DFT results

transition-state theory on r2SCAN+rVV10 (no better than guessing on published processes) run on Si(110), with one H on each top Si atom versus amorphous SiO2 with 4.1 OH per nm², initial uptake of SiH3Cl with no inhibitor, under 10 Pa of precursor (remark: this method missed its lab check on sticking probabilities; first steps on ideal surfaces, not a film's selectivity; one patch of a glass that a learned potential made; the limits are for a further step that takes 1 s or no time; the slab has a lower form; this approach missed its lab check on selectivity) finished: lower limit of log10 of the uptake rate on H-terminated Si(110) over that on SiO2 (400 °C) = -10.1, lower limit of log10 of the uptake rate on H-terminated Si(110) over that on SiO2 (500 °C) = -8.7, lower limit of log10 of the uptake rate on H-terminated Si(110) over that on SiO2 (600 °C) = -7.6, upper limit of log10 of the uptake rate on H-terminated Si(110) over that on SiO2 (400 °C) = -8.6, upper limit of log10 of the uptake rate on H-terminated Si(110) over that on SiO2 (500 °C) = -7.4, upper limit of log10 of the uptake rate on H-terminated Si(110) over that on SiO2 (600 °C) = -6.5